Crystal	Symmetry	Case	Method	WF [eV]
orthorhombic Y$_2$NiGe$_6$	Amm2, no. 38	(010) face, d$_{slab}$ = 7.9 Å	r²SCAN	4.2
rhombohedral YSiO	R-3m, no. 166	(11-20) face, d$_{slab}$ = 9.4 Å	EV93	3.1
trigonal La$_6$AuAg$_2$	P-3m1, no. 164	(10-10) face, d$_{slab}$ = 9.4 Å	MS1	2.8
orthorhombic RuSn$_4$	Ccce, no. 68	(110) face, d$_{slab}$ = 10.9 Å	HSE06	4.4